{"formula": "RhAl (rhodium aluminide)", "sg": "Pm-3m", "case": "free-standing 0.98 nm diameter [110] nanowire, 24 atoms per unit cell, composition Al12Rh12", "xc": "DFT (r2SCAN)", "share of the bulk's bonds lost in the ideal cut (bonds of up to 3.09 Å) [%]": 27, "share of undercoordinated atoms in the ideal cut [%]": 75}
{"formula": "MoP (molybdenum monophosphide)", "sg": "P-6m2", "case": "free-standing 1.58 nm diameter [2-1-10] nanowire, 44 atoms per unit cell, composition Mo22P22", "xc": "DFT (r2SCAN)", "share of the bulk's bonds lost in the ideal cut (bonds of up to 2.94 Å) [%]": 15, "share of undercoordinated atoms in the ideal cut [%]": 41}
{"formula": "RhSi", "sg": "P213", "case": "free-standing 0.44 nm diameter [110] nanowire, 8 atoms per repeat, as Rh4Si4", "xc": "DFT (r2SCAN)", "share of the bulk's bonds lost in the ideal cut (bonds of up to 2.98 Å) [%]": 60, "share of undercoordinated atoms in the ideal cut [%]": 100}